[r2SCAN meta-GGA] diamond cubic Si, diffusion of interstitial Pd, path: the lowest for long-range travel, charge 0: activation energy for migration = 0.14 eV
[r2SCAN meta-GGA] Hf0.5Zr0.5O2 with the monoclinic P21/c structure, Gd acceptors on 6.25% of the cation sublattice, O-site vacancies (1.56%) providing charge compensation, epitaxially strained to the (001) plane of the polar phase at -3% biaxial strain, in its own lowest-energy orientation, single Hf15Zr15Gd2O63 SQS (remark: not checked against measurements): mean static dielectric constant at fixed strain = 17.7, ε_⊥ at constant strain (long axis ∥ film normal, twofold axis in the film plane) = 15.5, one third of the trace of the optical dielectric tensor = 4.66, smallest principal value of ε_r^S (static) = 15.2, intermediate principal static dielectric constant (strain-clamped) = 18.4, highest principal static relative permittivity at constant strain = 19.6
[PBEsol on rescaled r2SCAN geometries] PtAl (P213), free-standing 0.59 nm diameter [111] nanowire, 16 atoms per repeat, as Al8Pt8 (remark: partly reconstructed from the ideal cut): electronic density of states at the Fermi energy, N(E_F) = 0.651 states/(eV atom)
[HSE06 hybrid DFT] HfO2 (polar orthorhombic, No. 29) doped with Al and V on 6.25% and 6.25% of the cation sites respectively, unstressed, one Hf28Al2V2O64 special quasi-random structure, single-domain, long axis labelled 1, positive 3 along the polarization relative to the fluorite parent phase (remark: not checked against measurements; the polar phase is strongly distorted): thin-film piezoelectric coefficient d33,f along c, substrate-clamped = -9.12 pm/V
[r2SCAN-D4//ωB97X-D3(BJ)] gas-phase abstraction pathway from B(CH3)3 + H to B(CH2)(CH3)2 + H2: heat of reaction ΔH at 298 K = -42.7 kJ/mol
[CCSD(T)//ωB97X-D3(BJ)] electron-induced heterolytic dissociation SiCl2(AsH3) → SiCl2⁻ + AsH3⁺ in the gas phase (remark: not checked against measurements): 0 K thermochemical threshold energy = 8.66 eV
[DFT (PBEsol)] Ce-doped m-Hf0.5Zr0.5O2 (P21/c), 6.25 cat% Ce, epitaxially strained to the (111) plane of the polar phase at +2% biaxial strain, in its own lowest-energy orientation, single Hf15Zr15Ce2O64 SQS (remark: not checked against measurements): ΔE vs. polar Pca21 film = -12.6 meV per formula unit
[r2SCAN meta-GGA] wurtzite AlN co-doped with Ca (16.7% of cation sites) and Zr (16.7% of cation sites), (0001) film, +3% epitaxial strain, one Al32Ca8Zr8N48 SQS supercell (remark: not checked against measurements): open-circuit LA velocity along c, v_L^D = 7.85 km s⁻¹
[transition-state theory on RPBE//r2SCAN+rVV10] otherwise H-covered 4H-SiC(0001), reaction BH2* → BH* + H* (decomposition of an adsorbed fragment; the group's H moves to a surface Si atom that is two bonds from its site) at two neighbouring top atoms (Si-BH2 and bare Si), 0.98 nm² cell (remark: r2SCAN+rVV10 missed its lab check on barriers): log₁₀ of the first-order rate constant for barrier crossing at 1100 °C, in s⁻¹ = 10.1, log₁₀ of the first-order rate constant for barrier crossing at 1350 °C, in s⁻¹ = 10.5, log₁₀ of the first-order rate constant for barrier crossing at 1600 °C, in s⁻¹ = 10.8
[ωB97M-V//ωB97X-D3(BJ)] gaseous LuH2, name: lutetium dihydride (remark: not checked against measurements): first vertical ionization energy = 6.46 eV, adiabatic IE = 6.39 eV, EA (vertical) = 0.83 eV, AEA = 0.92 eV, negative-ion vertical detachment energy = 1.00 eV
[transition-state theory on ωB97M-V//r2SCAN+rVV10] methylated amorphous SiO2 with 2.8 Si-CH3/nm² and 1.4 OH/nm² (model of SiOCH), reaction OH* + toluidine → C7H8N* + H2O (toluidine = p-toluidine), 1.45 nm² surface unit cell, gas-phase pressure of 10 Pa (remark: r2SCAN+rVV10 missed its lab check on sticking probabilities; one patch of a glass that a learned potential made; the slab may have a lower form): log10 of the net turnover frequency in s⁻¹ at 150 °C, neglecting competing reactions = -12.7, log10 of the net turnover frequency in s⁻¹ at 250 °C, neglecting competing reactions = -10.7, log10 of the net turnover frequency in s⁻¹ at 350 °C, neglecting competing reactions = -9.3, log10 of the net turnover frequency in s⁻¹ at 450 °C, neglecting competing reactions = -8.3
[ωB97M-V//ωB97X-D3(BJ)] gaseous Co(NO), name: nitrosylcobalt (remark: not checked against measurements; a ground state's spin is unsure; spin-contaminated; lacks the spin-orbit correction): AEA = 1.32 eV
[r2SCAN meta-GGA] amorphous InGaZnO4, O atom (bonded to 3 Ga and 1 Zn; 2.54 Å from the defect) at interstitial H (charge +1; as a hydroxyl; nearest metals Ga at 2.4 Å, In at 2.6 Å, Ga at 2.8 Å, Ga at 2.9 Å and Zn at 3.0 Å) (remark: such values missed their lab check; a learned potential made the glass; includes a lasting rearrangement of the glass): ¹⁷O quadrupolar coupling constant C_Q = -1.80 MHz, quadrupolar asymmetry parameter η_Q = 0.48
[LAK on r2SCAN geometries] a-InGaZnO (In:Ga:Zn = 4:2:3), O atom (bonded to 1 In, 2 Ga and 1 Zn at 1.90 to 2.51 Å), melt-quench model no. 2, without defects (remark: such values missed their lab check; a learned potential made the glass): ¹⁷O quadrupolar coupling constant C_Q = 2.10 MHz
[ωB97M-V without VV10//ωB97X-D3(BJ)] gaseous Ga(SH), name: (sulfanyl)gallium: μ_tot = 1.87 D
[ωB97X-D3(BJ)] the gas-phase reaction HfCl4 + cyclo[OSiH2OSiH2OSiH2] → Hf(OSiH2OSiH2OSiH2Cl)Cl3, second reactant: a molecular model of a siloxane ring of three Si; surface modeled: silica: activation entropy ΔS‡ at 298 K and 1 bar for the singlet pathway from isolated reactants = -164.5 J/(mol K), zero-point energy of the singlet transition state relative to the separated reactants = 2.8 kJ/mol